Ga4GeSb2Te in I-42m by r2SCAN => crystal density 5.414 g cm⁻³, average nearest-neighbor distance 2.537 angstrom, a-axis lattice constant 6.051 angstrom, unit-cell edge length c 12.11 angstrom, avg. NN distance at the Ga site (4 neighbors) 2.625 angstrom
TaAu2Ga in Cmmm by r2SCAN+SOC => near-Fermi-level density of states (DOS, window half-width ≈ 0.4 eV) 0.445 states/eV per atom
TiNiCuAl in F-43m by EAM (force field) => elastic stiffness coefficient c11 91.85 GPa, elastic stiffness coefficient c12 95.47 GPa, elastic stiffness coefficient c44 64.12 GPa
Al4N3As in Cm by r2SCAN => near-Fermi-level density of states (DOS, window half-width ≈ 0.4 eV) 0.033 states/eV per atom, highest zone-center phonon frequency of the computed cell 647.9 1/cm
Cu2HgPbS4 in I-42m, +2% biaxial strain in the (001) plane by HSEsol => lowest optical phonon frequency at Γ (imaginary shown as negative) 47.79 1/cm
Mg2TiO4 (magnesium orthotitanate) in P-3m1 by HSE06 => theoretical bandgap energy 6.05 eV
CuF3 (copper(III) fluoride) in R-3c, +1.2% biaxial strain in the (10-10) plane by WC => theoretical bandgap energy 0.00 eV
VTa2W3 in P4/mmm by PET-MAD-S 1.6 (machine-learned potential) => elastic stiffness coefficient c44 69.02 GPa, ν (Hill average) 0.349, polycrystalline P-wave velocity 4.185 km s⁻¹, vt (polycrystal) 2.018 km s⁻¹, Debye temperature from elastic constants 267.3 K
Ta2CoRu5 in I4/mmm, at 1.5 GPa by r2SCAN => a-axis lattice constant 5.419 angstrom, unit-cell edge length c 7.644 angstrom, crystal density 13.71 g cm⁻³, average nearest-neighbor distance 2.706 angstrom, minimum distance from Ru to its nearest neighbors 2.706 angstrom, distance from Ru to its farthest first-shell neighbor 2.709 angstrom
La2LuAlO6 in R-3 by r2SCAN (remark: doubtful) => hole eff. mass (directional harmonic avg.) 1.513 mₑ
Ti6Ru2Zn3Cd in I4mm by MACE-MPA-0 (machine-learned potential) => compression modulus 129 GPa
TaNb2N5 in Cmc21 by PBE0+SOC => average volume per atom 12.7 A^3/atom
MgLaCu2 in P63/mmc by r2SCAN => near-Fermi-level density of states (DOS, window half-width ≈ 0.2 eV) 0.713 states/eV per atom
SrIrZn2 in R3m by r2SCAN => near-Fermi-level density of states (DOS, window half-width ≈ 0.2 eV) 0.458 states/eV per atom, average Fermi velocity 4.509 10⁵ m/s, direction-averaged Drude plasma frequency 4.107 eV, intraband plasma frequency ωp (E ∥ ab) 4.655 eV, Drude plasma energy ħω_p along the c axis 2.692 eV, orientation-averaged ρλ product 18.21 10⁻¹⁶ Ω m²
Sr5Mg in R32 by PBEsol (remark: doubtful) => basal-plane resistivity due to electron-phonon scattering at 300 K 144.8 μΩ cm, phonon resistivity ρph parallel to c at T = 300 K 71.96 μΩ cm, total EPC strength λ 0.353, electron MFP at 300 K 4.909 nm
Co3Si in P63/mmc, +1.2% uniaxial strain along [0001] by GFN1-xTB (tight binding) => average volume per atom 10.6 A^3/atom